Computed values

Mo2Ti2V in R-3m, #166; MACE-MPA-0 (machine-learned potential) (remark: without LO-TO splitting); highest optical phonon frequency at Γ 247 cm^-1
Ge2Ti2W in P4/mbm, #127, zirconium on the titanium site, 1-in-12 replacement; SG4; electronic density of states near the Fermi level (within about 0.4 eV) 0.446 states/eV per atom
AsLi9Sb2 in Immm, #71; WC (remark: doubtful: it includes the strain energy of another functional's geometry); E_mix (ref. Li3Sb and Li3As, both Fm-3m) 7.534 meV atom⁻¹
Al2P2Sr in P6_3/mmc, #194, gallium on the aluminum site, 1-in-12 replacement; DFT-r2SCAN; lattice parameter a 3.902 Å; lattice constant c 17.24 Å; average bond length at the dopant site (4 nearest neighbors) 2.485 Å; change in average atomic volume -0.151 %
aluminium (Al) in R-3m, #166, (10-11) surface plane, 12.2 Å slab; DFT-r2SCAN; mean distance to the closest neighbouring atom 2.788 Å; film thickness (nucleus to nucleus) 10.55 Å; shortest nearest-neighbor distance 2.778 Å
AgAl3Ni2 in P3m1, #156, neutral antisite nickel on the silver sublattice, 24-atom cell, μi = μi(pure element); SevenNet-l3i5 (machine-learned potential); formation energy E_f -0.03 eV
rinneite (Cl6FeK3Na); DFT-r2SCAN; max. atomic spin moment ms 3.625 Bohr magnetons
AuMoTi2 in P4/mmm, #123, (110) surface plane, 11.3 Å slab; DFT-PBEsol; E_vac − EF 4.41 eV
As2CrLa in R-3m, #166, (11-20) surface plane, 4.0 Å slab; DFT-r2SCAN; net spin moment 0.75 μB/atom
Cu4Ga6Y in P-6m2, #187, silicon on the gallium site (12-fold site), 5.56% Si substitution; vdW-DF-cx; electronic density of states near the Fermi level (within about 0.4 eV) 0.317 states/eV per atom
Ba3GeO5 in P-43m, #215, sodium on the barium site, 1-in-12 replacement; DFT-HSE06 (remark: doubtful: it includes the strain energy of another functional's geometry); substitution energy 4.43 eV
Pb6Cd2TeSSe6 in I4mm; DFT-HSE06; V/N 28.2 Å^3/atom
AlC2V4Zn in P-6m2, #187, (11-20) surface plane, 5.8 Å slab; DFT-PBEsol; specific surface energy 3.06 J/m^2
Ca3Ni2Sb4Zn2 in P-3m1, #164, neutral antisite zinc on the calcium sublattice (9-fold site), calculated in a cell of 33 atoms; DFT-r2SCAN; electronic density of states near the Fermi level (within about 0.4 eV) 0.484 states/eV per atom
Co3PdNi2 in P4/mmm; EAM (force field); K0 175 GPa
W3Se4STe in Cm; GFN1-xTB (tight binding) (remark: doubtful: it relaxed to a cell whose proportions differ from the given one's by over 8%); CBM effective mass 0.49 m_0
CN2Zr8 in C2/m, #12, (001) surface plane, 4.9 Å slab; DFT-HSE06; E_vac − EF 3.94 eV
Hf4RhZr in P4/mmm, #123, (110) surface plane, 9.1 Å slab; rMS-RPBEl (remark: doubtful: it includes the strain energy of another functional's geometry); specific surface energy 1.64 J/m^2
Ge3Sn in Cm, #8, phosphorus on the germanium site (site 4 of 12), 1-in-36 replacement; r²SCAN+SOC (remark: doubtful: it includes the strain energy of another functional's geometry); substitution energy 0.66 eV
Cl6SrTh in R-3, #148, (10-10) surface plane, 7.8 Å slab; DFT-PBEsol; specific surface energy 0.09 J/m^2
LaMn2SiN in Cmcm, (100) surface, 5.7 Å film; N12 (remark: not the ground state; doubtful: it includes the strain energy of another functional's geometry); specific surface energy 2.05 J/m^2
Ru2Si2Yb in I4/mmm, #139, neutral missing silicon atom, calculated in a cell of 25 atoms; DFT-r2SCAN (remark: doubtful: the average over energy may be far from the value at the Fermi level itself, and can even change the other way); electronic density of states near the Fermi level (within about 0.4 eV) 3.028 states/eV per atom
KLaTi2O6 in Amm2, S substituting for O (site 3 of 3), 1 in 24; DFT-HSE06; computed max. energy gap near EF 3.435 eV; computed energy separation between the highest filled and lowest empty states 3.435 eV
Ir2MgTi2 in P4/mbm, #127, (101) surface plane, 10.9 Å slab; BEEF-vdW (remark: doubtful: it includes the strain energy of another functional's geometry); specific surface energy 1.96 J/m^2
MoSTe in Pmmn, #59, freestanding sheet, number of layers: 1; rVV10; ionization potential 5.27 eV
monoclinic wolframite scandium orthoniobate, copper on the niobium site, 1-in-4 replacement; DFT-HSE06; lattice parameter a 4.784 Å; b-axis lattice constant 5.559 Å; lattice constant c 5.063 Å; average bond length at the dopant site (6 nearest neighbors) 1.887 Å; change in average atomic volume -3.030 %
aluminium monoxycarbide (Al2CO) in R-3m, #166, tin on the aluminum site (next to 6 C), 1-in-16 replacement; DFT (LDA) (remark: doubtful: it includes the strain energy of another functional's geometry); substitution energy 4.55 eV
CdRbTbTe3 in Cmcm, #63, neutral missing tellurium atom (4-fold site), 36-atom cell, μi = μi(pure element); DFT-r2SCAN (remark: not the ground state; doubtful: it includes the strain energy of another functional's geometry); formation energy E_f 2.47 eV
Rh3W in Pmmn, #59, (001) surface plane, 14.2 Å slab; vdW-DF-cx; electronic density of states near the Fermi level (within about 0.2 eV) 1.028 states/eV per atom
AgAl8Ti2W in P4mm, #99, cadmium on the aluminum site (next to 8 Al and 4 W), 1-in-16 replacement; MS0; electronic density of states near the Fermi level (within about 0.4 eV) 0.530 states/eV per atom
AlInSe2 in C2/c, #15, (100) surface plane, 12.0 Å slab; DFT-PBEsol; ionization potential 5.19 eV
Mg2LaAu4Zn in R-3m, (11-20) surface, 11.3 Å film; DFT-r2SCAN (remark: doubtful); electronic density of states near the Fermi level (within about 0.2 eV) 0.541 states/eV per atom